{"compound": "In2Li3Na3F12 garnet", "method": "r2SCAN + spin-orbit coupling", "valence-band spin-splitting energy [meV]": 0.00, "coefficient α of the SOC-induced valence-band spin splitting [eV Å]": 0.00, "energy separation of the spin-split conduction bands [meV]": 0.00, "conduction-band spin-splitting constant α [eV Å]": 0.00}
{"compound": "tetragonal Ga2Ru3Mo", "space_group": "P4/mmm", "method": "r2SCAN meta-GGA", "plasma energy [eV]": 5.41, "√⟨v_F²⟩ [×10⁵ m/s]": 4.65, "electrical resistivity times electron MFP [×10⁻¹⁶ Ω m²]": 8.70, "ħω_p,min [eV]": 3.55, "maximum plasma energy ħω_p [eV]": 6.13, "ρ0λ along the best axis [×10⁻¹⁶ Ω m²]": 6.74}